Computed values

At the HSE06 on r2SCAN geometries level, interstitial beryllium at an a-type threading edge dislocation (TED) in gallium mononitride (space group #186) (Burgers vector 1/3⟨11-20⟩, line along [0001], glide plane (1-100), core structure: 5/7 ring, one defect per 10.4 Å of line) (remark: the same calculation in r2SCAN missed its lab check in Si) shows a dislocation binding energy (positive = attractive), EF at 51% of the gap above the VBM, charge 0 at the core and +2 in the bulk of 3.87 eV.

According to r²SCAN, Sb replacing As at a full screw dislocation in gallium monoarsenide (space group #216) (Burgers vector 1/2⟨110⟩, line along ⟨110⟩, core structure: glide set, reconstructed with a double period, one defect per 16.0 Å of line) (remark: this method missed its lab check in Si) has a binding energy to the dislocation in charge state 0 (positive = attractive) of 0.35 eV.